## Nb3Ir (Pm-3n), r2SCAN structure
DFT-r2SCAN results
product ρλ of resistivity and mean free path (constant mean free path): 13.9 ×10⁻¹⁶ Ω m²

## PtPb (P63/mmc)
DFT-r2SCAN results
remark: not checked against measurements
product ρλ of resistivity and mean free path (constant mean free path, along a): 8.67 ×10⁻¹⁶ Ω m²
product ρλ of resistivity and mean free path (constant mean free path, along c): 15.7 ×10⁻¹⁶ Ω m²
product ρλ of resistivity and mean free path (constant mean free path, averaged over directions): 10.2 ×10⁻¹⁶ Ω m²

## hexagonal Pd2Ge (P-62m), r2SCAN structure
r2SCAN + spin-orbit coupling results
product ρλ of resistivity and mean free path (constant mean free path, along a): 20.1 ×10⁻¹⁶ Ω m²
product ρλ of resistivity and mean free path (constant mean free path, along c): 13.4 ×10⁻¹⁶ Ω m²
product ρλ of resistivity and mean free path (constant mean free path, from the conductivity's mean over directions): 17.2 ×10⁻¹⁶ Ω m²

## LaRu2As2 (I4/mmm), r2SCAN structure
DFT-r2SCAN results
product ρλ of resistivity and mean free path (constant mean free path, along a): 21.9 ×10⁻¹⁶ Ω m²
product ρλ of resistivity and mean free path (constant mean free path, along c): 9.22 ×10⁻¹⁶ Ω m²
product ρλ of resistivity and mean free path (constant mean free path, from the conductivity's mean over directions): 15.0 ×10⁻¹⁶ Ω m²

## YRe4Si2 (P42/mnm, No. 136), r2SCAN structure
DFT-r2SCAN results
product ρλ of resistivity and mean free path (constant mean free path, along a): 21.3 ×10⁻¹⁶ Ω m²
product ρλ of resistivity and mean free path (constant mean free path, along c): 10.4 ×10⁻¹⁶ Ω m²
product ρλ of resistivity and mean free path (constant mean free path, from the conductivity's mean over directions): 15.8 ×10⁻¹⁶ Ω m²

## Pd5TlP (P4/mmm), r2SCAN structure
DFT-HSE06 results
product ρλ of resistivity and mean free path (constant mean free path, along a): 41.0 ×10⁻¹⁶ Ω m²
product ρλ of resistivity and mean free path (constant mean free path, along c): 25.1 ×10⁻¹⁶ Ω m²
product ρλ of resistivity and mean free path (constant mean free path, from the conductivity's mean over directions): 33.9 ×10⁻¹⁶ Ω m²

## tetragonal TiBe12, r2SCAN structure
DFT-PBEsol results
product ρλ of resistivity and mean free path (constant mean free path, along a): 16.7 ×10⁻¹⁶ Ω m²
product ρλ of resistivity and mean free path (constant mean free path, along c): 7.94 ×10⁻¹⁶ Ω m²
product ρλ of resistivity and mean free path (constant mean free path, from the conductivity's mean over directions): 12.2 ×10⁻¹⁶ Ω m²

## B19 MoIr
DFT-r2SCAN results
remark: not checked against measurements; the phonons aren't converged
product ρλ of resistivity and mean free path (constant mean free path, along a): 6.40 ×10⁻¹⁶ Ω m²
product ρλ of resistivity and mean free path (constant mean free path, along b): 6.13 ×10⁻¹⁶ Ω m²
product ρλ of resistivity and mean free path (constant mean free path, along c): 8.37 ×10⁻¹⁶ Ω m²
product ρλ of resistivity and mean free path (constant mean free path, averaged over directions): 6.83 ×10⁻¹⁶ Ω m²

## YPtGe (Pnma, No. 62), r2SCAN structure, axes b < a < c
DFT-PBEsol results
product ρλ of resistivity and mean free path (constant mean free path, along a): 19.6 ×10⁻¹⁶ Ω m²
product ρλ of resistivity and mean free path (constant mean free path, along b): 12.3 ×10⁻¹⁶ Ω m²
product ρλ of resistivity and mean free path (constant mean free path, along c): 23.7 ×10⁻¹⁶ Ω m²
product ρλ of resistivity and mean free path (constant mean free path, from the conductivity's mean over directions): 17.2 ×10⁻¹⁶ Ω m²

## K2Cu5Te5 (Cmcm, No. 63), r2SCAN structure, axes a < b < c
r2SCAN + spin-orbit coupling results
remark: without dispersion, so weakly bound layers or chains may lie too far apart
product ρλ of resistivity and mean free path (constant mean free path, along a): 18.7 ×10⁻¹⁶ Ω m²
product ρλ of resistivity and mean free path (constant mean free path, along b): 2730 ×10⁻¹⁶ Ω m²
product ρλ of resistivity and mean free path (constant mean free path, along c): 190 ×10⁻¹⁶ Ω m²
product ρλ of resistivity and mean free path (constant mean free path, from the conductivity's mean over directions): 50.8 ×10⁻¹⁶ Ω m²

## A15 Nb3Os (Pm-3n), r2SCAN structure
DFT-HSE06 results
product ρλ of resistivity and mean free path (constant mean free path): 10.9 ×10⁻¹⁶ Ω m²

## tetragonal YC2
LAK results
remark: not checked against measurements
product ρλ of resistivity and mean free path (constant mean free path, along a): 12.7 ×10⁻¹⁶ Ω m²
product ρλ of resistivity and mean free path (constant mean free path, along c): 8.12 ×10⁻¹⁶ Ω m²
product ρλ of resistivity and mean free path (constant mean free path, averaged over directions): 10.7 ×10⁻¹⁶ Ω m²

## Heusler LiIrGa2
DFT-HSE06 results
remark: not checked against measurements
product ρλ of resistivity and mean free path (constant mean free path): 8.41 ×10⁻¹⁶ Ω m²

## CsRu2As2 (I4/mmm, No. 139), r2SCAN structure
DFT-r2SCAN results
product ρλ of resistivity and mean free path (constant mean free path, along a): 16.1 ×10⁻¹⁶ Ω m²
product ρλ of resistivity and mean free path (constant mean free path, along c): 70.5 ×10⁻¹⁶ Ω m²
product ρλ of resistivity and mean free path (constant mean free path, from the conductivity's mean over directions): 21.7 ×10⁻¹⁶ Ω m²

## SrNi2Sb2 (I4/mmm, No. 139), r2SCAN structure
DFT-r2SCAN results
product ρλ of resistivity and mean free path (constant mean free path, along a): 15.6 ×10⁻¹⁶ Ω m²
product ρλ of resistivity and mean free path (constant mean free path, along c): 12.7 ×10⁻¹⁶ Ω m²
product ρλ of resistivity and mean free path (constant mean free path, from the conductivity's mean over directions): 14.5 ×10⁻¹⁶ Ω m²

## Rh3Pb2Se2 (R-3m), r2SCAN structure
r2SCAN + spin-orbit coupling results
product ρλ of resistivity and mean free path (constant mean free path, along a): 23.7 ×10⁻¹⁶ Ω m²
product ρλ of resistivity and mean free path (constant mean free path, along c): 33.4 ×10⁻¹⁶ Ω m²
product ρλ of resistivity and mean free path (constant mean free path, from the conductivity's mean over directions): 26.2 ×10⁻¹⁶ Ω m²

## Li (Fm-3m, No. 225)
r2SCAN + spin-orbit coupling results
remark: not checked against measurements
product ρλ of resistivity and mean free path (constant mean free path): 9.64 ×10⁻¹⁶ Ω m²

## hexagonal close-packed Re
LAK results
remark: not checked against measurements; the lattice has imaginary phonons at 295 K in one or more functionals
product ρλ of resistivity and mean free path (constant mean free path, along a): 7.94 ×10⁻¹⁶ Ω m²
product ρλ of resistivity and mean free path (constant mean free path, along c): 4.65 ×10⁻¹⁶ Ω m²
product ρλ of resistivity and mean free path (constant mean free path, averaged over directions): 6.42 ×10⁻¹⁶ Ω m²

## LuZn12 (I4/mmm), r2SCAN structure
LAK results
product ρλ of resistivity and mean free path (constant mean free path, along a): 20.3 ×10⁻¹⁶ Ω m²
product ρλ of resistivity and mean free path (constant mean free path, along c): 10.9 ×10⁻¹⁶ Ω m²
product ρλ of resistivity and mean free path (constant mean free path, from the conductivity's mean over directions): 15.7 ×10⁻¹⁶ Ω m²

## La3Sn7 (Cmmm, No. 65), r2SCAN structure, axes a < c < b
r2SCAN + spin-orbit coupling results
product ρλ of resistivity and mean free path (constant mean free path, along a): 22.1 ×10⁻¹⁶ Ω m²
product ρλ of resistivity and mean free path (constant mean free path, along b): 34.8 ×10⁻¹⁶ Ω m²
product ρλ of resistivity and mean free path (constant mean free path, along c): 26.7 ×10⁻¹⁶ Ω m²
product ρλ of resistivity and mean free path (constant mean free path, from the conductivity's mean over directions): 26.9 ×10⁻¹⁶ Ω m²

## CrB-type NbB (Cmcm, No. 63)
r2SCAN + spin-orbit coupling results
remark: not checked against measurements
product ρλ of resistivity and mean free path (constant mean free path, along a): 19.3 ×10⁻¹⁶ Ω m²
product ρλ of resistivity and mean free path (constant mean free path, along b): 13.1 ×10⁻¹⁶ Ω m²
product ρλ of resistivity and mean free path (constant mean free path, along c): 12.8 ×10⁻¹⁶ Ω m²
product ρλ of resistivity and mean free path (constant mean free path, averaged over directions): 14.6 ×10⁻¹⁶ Ω m²

## Ni2B (I4/mcm)
TASK results
remark: not checked against measurements
product ρλ of resistivity and mean free path (constant mean free path, along a): 9.14 ×10⁻¹⁶ Ω m²
product ρλ of resistivity and mean free path (constant mean free path, along c): 5.87 ×10⁻¹⁶ Ω m²
product ρλ of resistivity and mean free path (constant mean free path, averaged over directions): 7.71 ×10⁻¹⁶ Ω m²

## Sc2Rh5GaB2 (P4/mbm, No. 127), r2SCAN structure
DFT-r2SCAN results
product ρλ of resistivity and mean free path (constant mean free path, along a): 41.2 ×10⁻¹⁶ Ω m²
product ρλ of resistivity and mean free path (constant mean free path, along c): 18.2 ×10⁻¹⁶ Ω m²
product ρλ of resistivity and mean free path (constant mean free path, from the conductivity's mean over directions): 29.0 ×10⁻¹⁶ Ω m²

## NiHg4 (Im-3m, No. 229), r2SCAN structure
DFT-HSE06 results
product ρλ of resistivity and mean free path (constant mean free path): 22.8 ×10⁻¹⁶ Ω m²

## LiIrAl2 (Fm-3m, No. 225), r2SCAN structure
r2SCAN + spin-orbit coupling results
product ρλ of resistivity and mean free path (constant mean free path): 8.92 ×10⁻¹⁶ Ω m²

## Nb5Se4 (I4/m, No. 87), r2SCAN structure
DFT-HSE06 results
product ρλ of resistivity and mean free path (constant mean free path, along a): 31.4 ×10⁻¹⁶ Ω m²
product ρλ of resistivity and mean free path (constant mean free path, along c): 15.1 ×10⁻¹⁶ Ω m²
product ρλ of resistivity and mean free path (constant mean free path, from the conductivity's mean over directions): 23.1 ×10⁻¹⁶ Ω m²

## SrSn4 (Cmcm, No. 63), r2SCAN structure, axes a < c < b
DFT-HSE06 results
product ρλ of resistivity and mean free path (constant mean free path, along a): 11.6 ×10⁻¹⁶ Ω m²
product ρλ of resistivity and mean free path (constant mean free path, along b): 16.5 ×10⁻¹⁶ Ω m²
product ρλ of resistivity and mean free path (constant mean free path, along c): 16.8 ×10⁻¹⁶ Ω m²
product ρλ of resistivity and mean free path (constant mean free path, from the conductivity's mean over directions): 14.5 ×10⁻¹⁶ Ω m²

## NbNi3 (Pmmn, No. 59), r2SCAN structure, axes a < c < b
DFT-HSE06 results
product ρλ of resistivity and mean free path (constant mean free path, along a): 12.6 ×10⁻¹⁶ Ω m²
product ρλ of resistivity and mean free path (constant mean free path, along b): 10.1 ×10⁻¹⁶ Ω m²
product ρλ of resistivity and mean free path (constant mean free path, along c): 25.7 ×10⁻¹⁶ Ω m²
product ρλ of resistivity and mean free path (constant mean free path, from the conductivity's mean over directions): 13.8 ×10⁻¹⁶ Ω m²

## YPdTl (P-62m), r2SCAN structure
LAK results
product ρλ of resistivity and mean free path (constant mean free path, along a): 35.5 ×10⁻¹⁶ Ω m²
product ρλ of resistivity and mean free path (constant mean free path, along c): 10.3 ×10⁻¹⁶ Ω m²
product ρλ of resistivity and mean free path (constant mean free path, from the conductivity's mean over directions): 19.6 ×10⁻¹⁶ Ω m²

## Re2P (Pnma), r2SCAN structure, axes b < a < c
r2SCAN + spin-orbit coupling results
product ρλ of resistivity and mean free path (constant mean free path, along a): 16.1 ×10⁻¹⁶ Ω m²
product ρλ of resistivity and mean free path (constant mean free path, along b): 13.5 ×10⁻¹⁶ Ω m²
product ρλ of resistivity and mean free path (constant mean free path, along c): 12.7 ×10⁻¹⁶ Ω m²
product ρλ of resistivity and mean free path (constant mean free path, from the conductivity's mean over directions): 14.0 ×10⁻¹⁶ Ω m²

## LaRu3B2 (P6/mmm), r2SCAN structure
DFT-PBEsol results
product ρλ of resistivity and mean free path (constant mean free path, along a): 12.0 ×10⁻¹⁶ Ω m²
product ρλ of resistivity and mean free path (constant mean free path, along c): 8.79 ×10⁻¹⁶ Ω m²
product ρλ of resistivity and mean free path (constant mean free path, from the conductivity's mean over directions): 10.7 ×10⁻¹⁶ Ω m²

## MgAl2Si2 (P-3m1, No. 164), r2SCAN structure
DFT-PBEsol results
product ρλ of resistivity and mean free path (constant mean free path, along a): 34.8 ×10⁻¹⁶ Ω m²
product ρλ of resistivity and mean free path (constant mean free path, along c): 38.2 ×10⁻¹⁶ Ω m²
product ρλ of resistivity and mean free path (constant mean free path, from the conductivity's mean over directions): 35.9 ×10⁻¹⁶ Ω m²